DFT results

At the r2SCAN+U level, Ba1 Co1 La1 O4 (space group P2₁2₁2₁) shows a La quadrupolar coupling magnitude of 36.9 MHz, a highest zero-field quadrupole resonance frequency of the La nuclei of 7.61 MHz, an electric field gradient V_zz at Co of -8.70 ×10²¹ V/m², a quadrupole asymmetry parameter for cobalt of 0.65, a Co quadrupolar coupling magnitude of 88.4 MHz and a highest zero-field quadrupole resonance frequency of the Co nuclei of 18.1 MHz.

According to DFT-r2SCAN, Ca3Zn4Ga2 (space group C2/m) has an imaginary part of the interband dielectric function at 3 eV of 5.5 and an imaginary part of the interband dielectric function at 5 eV of 5.3.